First-principles data

| crystal | functional | remark | result |
|---|---|---|---|
| the gas-phase ligand exchange CoCl2 + Al(N(CH3)2)3 → Co(N(CH3)2)Cl + Al(N(CH3)2)2Cl | PW6B95-D3(BJ)//ωB97X-D3(BJ) | not checked against measurements | reaction enthalpy at 298 K -3.9 kJ/mol |
| the gas-phase protolysis RuClF(CO)3 + HF → RuF2(CO)3 + HCl | PBE0-D3(BJ)//ωB97X-D3(BJ) | the same calculation in ωB97M-V missed its lab check on transition metals' reaction enthalpies | reaction enthalpy at 298 K 57.3 kJ/mol |
| the gas-phase silylation CrO2Cl2 + Si2Cl6 → CrO2(SiCl3)Cl + SiCl4 | PW6B95-D3(BJ)//ωB97X-D3(BJ) | not checked against measurements; a species has a lower, rearranged form | reaction enthalpy at 298 K -42.6 kJ/mol |
| the gas-phase protolysis NbH2F3 + H2 → NbH3F2 + HF | PW6B95-D3(BJ)//ωB97X-D3(BJ) | the same calculation in ωB97M-V missed its lab check on transition metals' reaction enthalpies | reaction enthalpy at 298 K 117.5 kJ/mol |
| vapor-phase ligand-exchange reaction of Hf(N(CH3)2)4 with SiH2Cl2 to Hf(N(CH3)2)3Cl + SiH2ClN(CH3)2 | PW6B95-D3(BJ)//ωB97X-D3(BJ) | not checked against measurements | reaction enthalpy at 298 K -97.0 kJ/mol |
| homogeneous gas reaction in which BCl(CH2CH3)2 and Zn(C2H5)2 swap ligands to yield B(CH2CH3)3 and Zn(C2H5)Cl | PBE0-D3(BJ)//ωB97X-D3(BJ) | not checked against measurements | reaction enthalpy at 298 K -72.3 kJ/mol |
| gas-phase protolysis WH2Cp2 + CH3CH2OH → WH2(CH3CH2O)Cp + CpH | PBE0-D3(BJ)//ωB97X-D3(BJ) | the same calculation in ωB97M-V missed its lab check on transition metals' reaction enthalpies | reaction enthalpy at 298 K 130.4 kJ/mol |
| insertion reaction SiCl(CH3)3 + SiHCl → CH3SiHClSiCl(CH3)CH3 in the gas phase | ωB97M-V//ωB97X-D3(BJ) | - | reaction enthalpy at 298 K -173.8 kJ/mol; Gibbs energy of reaction at 100 °C and 1 bar -115.9 kJ/mol; Gibbs energy of reaction at 200 °C and 1 bar -99.5 kJ/mol; Gibbs energy of reaction at 300 °C and 1 bar -83.1 kJ/mol; Gibbs energy of reaction at 400 °C and 1 bar -66.7 kJ/mol |
| homogeneous gas reaction Ta(CH3O)5 + OH → Ta(CH3O)4(HCHO) + H2O (abstraction route) | PBE0-D3(BJ)//ωB97X-D3(BJ) | the same calculation in ωB97M-V missed its lab check on transition metals' reaction enthalpies | reaction enthalpy at 298 K -102.7 kJ/mol |
| gas-phase protolysis Nb((CH3)3CN)(N(CH3)2)3 + CH3OH → Nb((CH3)3CN)(N(CH3)2)2(CH3O) + HN(CH3)2 | PBE0-D3(BJ)//ωB97X-D3(BJ) | the same calculation in ωB97M-V missed its lab check on transition metals' reaction enthalpies | reaction enthalpy at 298 K -54.7 kJ/mol |
| gas-phase MoOCl3 + (CH3)3CNH2 ⟶ MoO((CH3)3CNH)Cl2 + HCl | ωB97M-V//ωB97X-D3(BJ) | this method missed its lab check on transition metals' reaction enthalpies | reaction enthalpy at 298 K 0.5 kJ/mol; Gibbs energy of reaction at 100 °C and 1 bar 14.6 kJ/mol; Gibbs energy of reaction at 200 °C and 1 bar 18.6 kJ/mol; Gibbs energy of reaction at 300 °C and 1 bar 22.5 kJ/mol; Gibbs energy of reaction at 400 °C and 1 bar 26.3 kJ/mol |
| homogeneous gas reaction Zn(C2H5)2 + NH2 → Zn(C2H4)(C2H5) + NH3 (abstraction route) | r2SCAN-D4//ωB97X-D3(BJ) | - | reaction enthalpy at 298 K -62.4 kJ/mol |